Computed values

Task: estimate the r²SCAN+rVV10 result for the hexagonal Tm (0001)/orthorhombic SrSi₆N₈ (010) interface.
Answer: closest atomic contact across the interface 2.16 Å and interface dipole (ID) -0.92 eV

Q: What does r²SCAN+rVV10 give for P6/mmm ThIr5(10-10) on P-421m BaTe3(100)?
A: The closest atomic contact across the interface is 2.67 Å and the interface dipole (ID) is -1.60 eV.

Task: estimate the r²SCAN+rVV10 result for the cubic ZrRh₃ (100)/orthorhombic Zn₂SnO₄ (001) [spinel (100)] interface.
Answer: closest atomic contact across the interface 2.03 Å and interface dipole (ID) 0.69 eV

Task: estimate the r²SCAN+rVV10 result for Fm-3m TaN(100) on P21 HfZrO4(001) [ferroelectric hafnia (100)].
Answer: closest atomic contact across the interface 2.06 Å and interface dipole (ID) -1.04 eV

Task: estimate the r²SCAN+rVV10 result for the tetragonal TaO₂ (100)/cubic CdS (110) interface.
Answer: closest atomic contact across the interface 2.19 Å and interface dipole (ID) 0.12 eV

Task: estimate the r²SCAN+rVV10 result for the cubic CoSi (100)/cubic CaO (100) interface.
Answer: closest atomic contact across the interface 1.77 Å and interface dipole (ID) 2.68 eV

Q: What does r²SCAN+rVV10 give for Pmmn Cu3Sn(001) on P-3m1 SnSe2(0001)?
A: The closest atomic contact across the interface is 2.58 Å and the interface dipole (ID) is -0.68 eV.

Q: What does r²SCAN+rVV10 give for P63/mmc NiAs(10-11) on C2/m In2Ge2O7(111)?
A: The closest atomic contact across the interface is 1.91 Å and the interface dipole (ID) is -0.28 eV.

Q: What does r²SCAN+rVV10 give for the marcasite-type NiSb₂ (010)/orthorhombic BaAu₂P₄ (001) interface?
A: The closest atomic contact across the interface is 2.29 Å.

Q: What does r²SCAN+rVV10 give for the hexagonal Nb₃S₄ (101̄0)/monoclinic TiS₃ (101̄) interface?
A: The closest atomic contact across the interface is 2.54 Å and the interface dipole (ID) is -1.17 eV.

Q: What does r²SCAN+rVV10 give for the bcc Na (100)/cubic ScN (100) interface?
A: The closest atomic contact across the interface is 2.49 Å and the interface dipole (ID) is -0.43 eV.

Q: What does r²SCAN+rVV10 give for the orthorhombic NbB (111)/hexagonal InN (101̄0) interface?
A: The closest atomic contact across the interface is 1.43 Å and the interface dipole (ID) is -0.47 eV.

Q: What does r²SCAN+rVV10 give for the tetragonal Cr₅B₃ (001)/tetragonal ZrO₂ (100) interface?
A: The closest atomic contact across the interface is 1.98 Å and the interface dipole (ID) is 1.59 eV.

Q: What does r²SCAN+rVV10 give for P63/mmc Sm(0001) on Immm RbO(011)?
A: The closest atomic contact across the interface is 4.13 Å and the interface dipole (ID) is 1.66 eV.

Q: What does r²SCAN+rVV10 give for the AlB2-type YSi₂ (112̄0)/spinel ZnAl₂S₄ (111) interface?
A: The closest atomic contact across the interface is 2.52 Å and the interface dipole (ID) is -0.25 eV.

Q: What does r²SCAN+rVV10 give for the cubic YP (100)/cubic CeO₂ (110) interface?
A: The closest atomic contact across the interface is 2.18 Å and the interface dipole (ID) is 0.66 eV.

Q: What does r²SCAN+rVV10 give for R-3m Y2C(0001) on Fd-3m Si(110)?
A: The closest atomic contact across the interface is 2.78 Å and the interface dipole (ID) is -1.16 eV.

Task: estimate the r²SCAN+rVV10 result for the fcc Au (111)/orthorhombic TlAgTe (001) interface.
Answer: closest atomic contact across the interface 2.83 Å and interface dipole (ID) 1.23 eV

Q: What does r²SCAN+rVV10 give for the tetragonal NbAs (001)/cubic MgAl₂O₄ (100) interface?
A: The closest atomic contact across the interface is 1.97 Å.

Task: estimate the r²SCAN+rVV10 result for the cubic Ir (111)/SiO₂ (100) [I4̄2d] interface.
Answer: closest atomic contact across the interface 2.08 Å

Task: estimate the r²SCAN+rVV10 result for Fm-3m InTe(110) on F-43m DyNiSb(110).
Answer: closest atomic contact across the interface 2.66 Å and interface dipole (ID) 0.91 eV

Task: estimate the r²SCAN+rVV10 result for Pm-3m TbHg(110) on Pnma GdGaO3(100).
Answer: closest atomic contact across the interface 2.16 Å and interface dipole (ID) 0.50 eV

Q: What does r²SCAN+rVV10 give for the cubic NiAl (110)/orthorhombic RuSb₂ (010) interface?
A: The closest atomic contact across the interface is 2.50 Å and the interface dipole (ID) is 0.15 eV.

Task: estimate the r²SCAN+rVV10 result for P-6m2 MoP(10-10) on P42/mnm SnO2(100).
Answer: closest atomic contact across the interface 1.59 Å and interface dipole (ID) -1.00 eV